{"compound": "quartz (silicon(IV) oxide)", "space_group": "P3221, trigonal", "system": "H_{i}-S_{O}, charge 0, spin 1/2, about C1 symmetry, nucleus: Si with 3 O at 1.60 to 1.61 Å and 1 S at 2.09 Å, 2.64 Å from the atom with the most spin", "method": "DD-PBE0 on HSE06 geometries", "remark": "this charge is never the stable one; the isotropic part lacks core polarization", "isotropic ²⁹Si hyperfine coupling a [MHz]": -11.5, "axial ²⁹Si hyperfine coupling b (A∥ = a + 2b) [MHz]": -1.42}
{"compound": "In-Zn-O in the amorphous phase (In:Zn at. ratio 2:1)", "system": "O atom (bonded to 4 In; 3.45 Å from the defect) at interstitial H (charge -1; as a hydroxyl; nearest metals Zn at 2.5 Å, In at 2.6 Å, In at 2.6 Å, Zn at 2.7 Å and In at 2.9 Å)", "method": "HSE06 on r2SCAN geometries", "remark": "such values missed their lab check; a learned potential made the glass; it may ionize in a larger cell; metals trap two of the electrons, and in HSE06 such forms are almost never as stable as charge +1; includes a lasting rearrangement of the glass; the sign means little, as η is near 1", "quadrupole coupling C_Q of ¹⁷O [MHz]": -1.53}
{"compound": "Cr at the Σ17 (530)[001] STGB in bcc Mo", "system": "1 solute atom per 0.87 nm²", "method": "r2SCAN meta-GGA", "remark": "only its sign was checked against measurements", "Rice-Wang change in the work of separation per solute atom (negative if embrittling) (solute at its most stable site on either fracture surface) [eV]": -0.46, "change in the work of separation per area (solute at its most stable site on either fracture surface) [J/m²]": -0.08}
{"compound": "amorphous In-Ga-Zn oxide (In:Ga:Zn = 3:1:1)", "system": "O atom (bonded to 2 In and 1 Zn; 2.84 Å from the defect) at interstitial H (charge -1; as a hydroxyl; nearest metals Zn at 2.5 Å, Ga at 2.7 Å, In at 2.7 Å, Zn at 2.7 Å and In at 2.9 Å)", "method": "r2SCAN meta-GGA", "remark": "not checked against measurements; a learned potential made the glass; it may ionize in a larger cell; metals trap two of the electrons, and in HSE06 such forms are almost never as stable as charge +1; without the cell's charged background, about 0.2 eV higher per unit of positive charge; with the core hole its sign may differ", "initial-state O 1s binding-energy shift (relative to its element's mean in the defect-free film) [eV]": -0.93, "initial-state O 1s binding-energy shift (relative to the same atom without the defect) [eV]": -0.16}
{"compound": "structurally distorted (100)-oriented cubic TaN with a bare surface", "system": "C atom (bonded to 3 H and C) of intact adsorbed BuSH, 0.65 nm⁻² coverage", "method": "r2SCAN+rVV10", "remark": "the thin slab distorts; the surface is metastable, as it has a lower form", "shortest bond length C-H [Å]": 1.09, "longest bond length C-H [Å]": 1.10, "bond length C-C [Å]": 1.52, "height above the adsorbate-free surface's top heavy atom [Å]": 3.1}
{"compound": "3C-SiC", "space_group": "F-43m", "system": "interstitial K, in the lowest form on its migration path", "method": "r2SCAN meta-GGA", "remark": "not checked against measurements", "lowest principal value of the elastic dipole (positive if it expands the crystal) (charge +1, Fermi level at the valence band top) [eV]": 11.2, "middle principal value of the elastic dipole (positive if it expands the crystal) (charge +1, Fermi level at the valence band top) [eV]": 11.2, "highest principal value of the elastic dipole (positive if it expands the crystal) (charge +1, Fermi level at the valence band top) [eV]": 63.1}
{"compound": "Au_4 on bare CoSi2(111) terminated by a Si-Co-Si trilayer", "system": "without surface reaction", "method": "r2SCAN+rVV10", "remark": "this method missed its lab check", "energy of the heaped or upright form less the flat-lying form [eV]": 0.60}
{"compound": "sandwich of non-crystalline ZrO2 between TiN(001) slabs (oxygen content raised by 5.2 atoms per nm²)", "system": "added O atom (bonded to 6 Ti at 2.19 to 2.21 Å; 4.3 Å into the electrode from the electrode's outer plane) at O on N's site (4.3 Å into the electrode from the electrode's outer plane) in a stack", "method": "PBEsol ΔSCF on r2SCAN geometries", "remark": "atoms' shifts narrowly missed their lab check; one small model of the interface", "core-level O 1s binding energy (from the Fermi level, calibrated to one measured line) [eV]": 531.59}
{"compound": "α-gallium mononitride", "system": "V_{Ga}-In_{Ga}, charge 0, spin 3/2, about Cs symmetry, nucleus: In with 4 N at 2.06 to 2.15 Å, part of the defect, 3.22 Å from the atom with the most spin", "method": "PBEsol on HSE06 geometries", "quadrupole coupling eQVzz/h of ¹¹⁵In [MHz]": -133, "net spin on the atom (in its Voronoi cell) [electrons]": 0.001}
{"compound": "exit-channel complex of the protolysis HfCl3F(g) + HCl(g) → HfCl4(g) + HF(g)", "system": "singlet spin state", "method": "ωB97M-V//ωB97X-D3(BJ)", "remark": "not checked against measurements", "enthalpy at 298 K relative to the separated reactants [kJ/mol]": -3.3}
{"compound": "cubic ScAl", "space_group": "Pm-3m, cubic", "system": "Mn diffusion via vacancies, substitutional on the Al site, paired with V_Al", "method": "r2SCAN meta-GGA", "Bader charge of Mn (at the transition state) [e]": -1.10, "magnetic moment of Mn (at the transition state) [μB]": 3.66, "relaxation volume (at the transition state) [Å³]": 9.5, "shortest Mn-Sc distance (at the transition state) [Å]": 2.80, "shortest Mn-Al distance (at the transition state) [Å]": 3.05}
{"compound": "Si2N2O (disilicon dinitride oxide)", "system": "PKA on the N sublattice, sinoite-type, c < b < a setting, 3-coordinated by Si, 200-atom cell, T = 0 K, PKA direction ~3° from [-100], 76° from the closest bond direction, passing 0.2 Å from the N atom 3.9 Å ahead, one run, E_PKA = 18.8 eV", "method": "RPBE on r2SCAN geometries", "remark": "not checked against measurements", "potential energy over the perfect crystal's (at the trajectory's highest frame) [eV]": 15.06}
{"compound": "cadmium-doped wurtzite ZnO (8.33% of cation sites)", "system": "(0001) film, biaxial strain ε = -1%, one Zn44Cd4O48 quasirandom cell, no domain walls", "method": "r2SCAN+rVV10", "remark": "not checked against measurements", "elastic constant C11 [GPa]": 203, "elastic constant C12 [GPa]": 134, "elastic constant C13 [GPa]": 122, "elastic constant C33 [GPa]": 230, "elastic constant C44 [GPa]": 32}
{"compound": "gaseous Y(OOH)Cl2", "method": "ωB97X-D3(BJ)", "dipole moment [D]": 2.78}
{"compound": "initially bare α-Al2O3(1-102), after replacing 1.6 O per nm² by S", "system": "cell area 1.22 nm²", "method": "r2SCAN+rVV10", "mean Bader charge before the modification (surface Al bonded to 1 S of the added atoms) [e]": 2.58, "mean Bader charge after the modification (surface Al bonded to 1 S of the added atoms) [e]": 2.53, "mean length of the intact back bonds to O before the modification (surface Al bonded to 1 S of the added atoms) [Å]": 1.887, "mean length of the intact back bonds to O after the modification (surface Al bonded to 1 S of the added atoms) [Å]": 1.898}
{"compound": "diamond cubic elemental silicon", "system": "H_{i}-Se_{Si}, charge 0, spin 1/2, about C3v symmetry, nucleus: Si with 1 H at 1.53 Å and 3 Si at 2.33 Å, 4.59 Å from the atom with the most spin", "method": "r2SCAN on HSE06 geometries", "remark": "the cell is far too small for this state", "net spin on the atom (in its Voronoi cell) [electrons]": 0.006}
{"compound": "In-Ga-O in the amorphous phase (In:Ga at. ratio 1:1)", "system": "In atom (bonded to 5 O; 3.87 Å from the defect) at an O vacancy holding one H (charge -1; as H on metal; the missing O was bonded to 2 In and 1 Ga; nearest metals Ga at 1.5 Å, In at 1.8 Å, In at 2.3 Å, Ga at 3.0 Å and Ga at 3.3 Å)", "method": "LAK on r2SCAN geometries", "remark": "such values missed their lab check, which had only other elements; a learned potential made the glass; it may ionize in a larger cell; metals trap two of the electrons, and in HSE06 such forms are almost never as stable as charge +1", "quadrupole coupling C_Q of ¹¹⁵In [MHz]": 291}
{"compound": "bixbyite In2O3 exposing an adsorbate-free (111) plane", "system": "surface In atom (bonded to 5 O, and to Cl of the adsorbate; 0.9 Å below the adsorbate-free surface's top heavy atom; one of 2 alike) beside reacted BCl3 (split into BCl2 (on O) and Cl (on In)), 0.56 nm⁻² coverage", "method": "HSE06 ΔSCF on r2SCAN+rVV10 geometries", "remark": "its lab check passed, but had no case like this; other products may be lower", "core-level In 3d5/2 binding-energy shift (relative to the substrate's own line) [eV]": 0.29}
{"compound": "water attack on Si(OH)3-OH with Si–O bond rupture under aqueous conditions", "system": "1 further explicit water, in pure water, an alternative to the lowest path found, associative path", "method": "r2SCAN-D4/SMD//B3LYP-D4", "remark": "this method missed its lab check", "Gibbs energy barrier at 25 °C (largest rise from the reactants or any minimum reached first) [kJ/mol]": 93.6}
{"compound": "amorphous In-Ga oxide (In:Ga = 1:2)", "system": "O atom (bonded to 2 In and 1 Ga; 3.91 Å from the defect) at interstitial H (charge +1; as a hydroxyl; nearest metals Ga at 2.2 Å, Ga at 2.4 Å, Ga at 2.5 Å, In at 2.9 Å and Ga at 3.3 Å)", "method": "LAK on r2SCAN geometries", "remark": "such values missed their lab check; a learned potential made the glass", "quadrupole coupling C_Q of ¹⁷O [MHz]": 3.65}
{"compound": "As substituting for Ga near the interface of HfO2 on GaAs(110)", "system": "in GaAs, 4.9 Å off interface 2, lower face (110) of GaAs against HfO2, bonded to 4 As", "method": "HISS", "remark": "one site in one model; a metastable level in HSE06; the same calculation in HSE06 missed its lab check", "transition level above valence band of GaAs (-1/-2) [eV]": 1.13}
{"compound": "a (101) superlattice of rutile TiO2 and ZrO2", "system": "2 and 2 cation planes in turn, stress-free, space group P21/c, the ideal rutile cell's axes, single domain at 0 K and fixed strain", "method": "DFT-LDA", "remark": "the same calculation in r2SCAN+rVV10 missed its lab check; undoped rutile TiO2 comes out much too soft", "lowest principal static permittivity": 54.1, "middle principal static permittivity": 69.8, "highest principal static permittivity": 98.1}
{"compound": "baddeleyite-type hafnium(IV) oxide", "system": "Si_{Hf}-Si_{Hf}, total magnetization (μB): 1 for q = +1, 0 for q = 0", "method": "HSE06 hybrid DFT", "remark": "such barriers missed their lab check, and real ones can be far lower", "classical capture barrier from the configuration-coordinate curves (electron capture at charge +1) [eV]": 1.01}
{"compound": "beta-trisilicon tetranitride", "system": "point defect As_{N}, N(6h), q = -2, As displaced off the lattice site, no phonon–free-carrier scattering, orientationally averaged", "method": "HSE06 (partly with r2SCAN force constants) + T-matrix and Boltzmann transport", "remark": "the same calculation in r2SCAN missed its lab check on dopants that give free carriers; the defect's scattering is probably a little low; may not be converged in the phonon mesh; this method makes the pure crystal's conductivity far too high; a defect's relative effect may be much too large", "threshold defect concentration (lowering the lattice thermal conductivity at 300 K by 10%) [cm⁻³]": 2.3e+18, "threshold defect concentration (lowering the lattice thermal conductivity at 300 K by 50%) [cm⁻³]": 3e+19}
{"compound": "rock salt magnesium monoxide", "system": "B_{Mg}-Al_{Mg}, charge +1, spin 1/2, about Cs symmetry, nucleus: O with 5 Mg at 1.96 to 2.05 Å, 2.76 Å from the atom with the most spin", "method": "HSE06 hybrid DFT", "isotropic ¹⁷O hyperfine coupling a [MHz]": -41.4, "axial ¹⁷O hyperfine coupling b (A∥ = a + 2b) [MHz]": -4.53, "quadrupole coupling eQVzz/h of ¹⁷O [MHz]": 1.60, "field-gradient asymmetry η": 0.18, "net spin on the atom (in its Voronoi cell) [electrons]": 0.040, "net s spin on the atom (in its PAW sphere) [electrons]": 0.005}
{"compound": "(2×1)-reconstructed Ge(100) surface with each dimer atom capped by a single H", "system": "band of the rock of CH3 bonded to N (mixed with the antisymmetric N-C stretch of CH3 bonded to N; the 3rd highest in wavenumber of 3 such; one mode per cell) at the reacting site after the step Ge-H* + SiMe3(NMe2) → Ge-NMe2* + SiHMe3, simulation cell of 1.3 nm²", "method": "DFT (PBEsol)", "remark": "not checked against measurements; the product may have lower forms", "infrared intensity (per cell, field normal to the surface) [km/mol]": 0.1}
{"compound": "InF3(01-12)", "system": "ligand transfer F* + TiCl4 → Cl* + TiFCl3, which hands Cl to a top In atom (originally bonded to 6 F; already with 1 Cl in place of as many F), cell area 1.17 nm²", "method": "r2SCAN+rVV10", "length of the new Cl-In bond in the product [Å]": 2.46}
{"compound": "gaseous V(iPr)Cl3", "system": "name: trichloro(isopropyl)vanadium", "method": "binary-encounter-Bethe (BEB) theory on Hartree-Fock orbitals with an ωB97M-V threshold", "remark": "not checked against measurements; its ionization threshold is unsure", "total electron-impact ionization cross section at 70 eV [Å²]": 19.3, "total electron-impact ionization cross section at 100 eV [Å²]": 18.9, "total electron-impact ionization cross section at 200 eV [Å²]": 15.1, "total electron-impact ionization cross section at 500 eV [Å²]": 8.87, "total electron-impact ionization cross section at 1000 eV [Å²]": 5.38}
{"compound": "hydroxyl-terminated wurtzite ZnO(0001) with bridging OH at a surface density of 5.6 nm⁻²", "system": "surface Zn atom (bonded to H and 3 O; 1.2 Å below the adsorbate-free surface's top heavy atom) beside reacted trisilylamine (split into H8NSi3 (on O and Zn) and H (on Zn)), 0.92 nm⁻² coverage", "method": "r2SCAN+rVV10", "remark": "the slab has an unscreened polarization field; other products may be lower", "bond length Zn-H [Å]": 1.61, "shortest bond length Zn-O [Å]": 1.97, "longest bond length Zn-O [Å]": 2.03}
{"compound": "bare Si0.5Ge0.5(100) in the p(2×2) buckled-dimer reconstruction", "system": "N atom (in H6NSi2; bonded to 2 Si, and to Si of the surface) of reacted trisilylamine (split into SiH3 (on Ge) and H6NSi2 (on Si)), 0.82 nm⁻² coverage", "method": "r2SCAN+rVV10", "remark": "one random arrangement of the alloy; other products may be lower", "bond length N-Si [Å]": 1.74, "bond length N-Si (to the surface) [Å]": 1.75, "height above the adsorbate-free surface's top heavy atom [Å]": 1.2}
{"compound": "aqueous [Sn(C2O4)(OH)3(H2O)]⁻", "system": "distorted octahedral, singlet, ligand bound by 2 carboxyl O; ligand, in any protonation state: oxalate", "method": "ωB97M-V/SMD//B3LYP-D4 with no outer waters", "lowest Wiberg bond order from Sn to the ligand's carboxyl O": 0.38, "highest Wiberg bond order from Sn to the ligand's carboxyl O": 0.39, "Wiberg bond order from Sn to hydroxide": 0.61, "Wiberg bond order from Sn to water": 0.25}
{"compound": "the transition state of the gas-phase ligand exchange SiH(CH3)3 + SiH4 → SiH2(CH3)2 + SiH3CH3", "system": "singlet path", "method": "ωB97X-D3(BJ)", "Si-C distance (forming bond) [Å]": 2.11, "Si-C Mayer bond order (forming bond)": 0.60}